Calculated properties

PET-MAD-S 1.6 (machine-learned potential) predicts that trigonal ScAlN2 (space group P3m1) (-0.75% [11-20] uniaxial strain) has a lattice thermal conductivity at 300 K, averaged over x, y and z of 64.34 W/(m·K), a phonon thermal conductivity perpendicular to the c-axis at 300 K of 70.07 W/(m·K), a c-axis phonon thermal conductivity κph at T = 300 K of 52.86 W/(m·K) and a directionally averaged lattice thermal conductivity at 300 K without isotope scattering of 64.37 W/(m·K).
DFT-r2SCAN gives trigonal Zn2SSe (space group P3m1) a lattice thermal conductivity at 300 K, averaged over x, y and z of 16.89 W/(m·K), a phonon thermal conductivity perpendicular to the c-axis at 300 K of 17.53 W/(m·K), a c-axis phonon thermal conductivity κph at T = 300 K of 15.62 W/(m·K) and a directionally averaged lattice thermal conductivity at 300 K without isotope scattering of 17.78 W/(m·K).
DFT-PBEsol gives AlGaN2 (space group P4/nmm) (2 + 2 superlattice) a lattice thermal conductivity at 300 K, averaged over x, y and z of 17.40 W/(m·K), a phonon thermal conductivity perpendicular to the c-axis at 300 K of 19.17 W/(m·K), a c-axis phonon thermal conductivity κph at T = 300 K of 13.88 W/(m·K) and a directionally averaged lattice thermal conductivity at 300 K without isotope scattering of 17.49 W/(m·K).
PET-MAD-S 1.6 (machine-learned potential) gives orthorhombic PbBiO2Cl (space group Cmcm) a lattice thermal conductivity at 300 K, averaged over x, y and z of 2.237 W/(m·K) and a directionally averaged lattice thermal conductivity at 300 K without isotope scattering of 2.240 W/(m·K).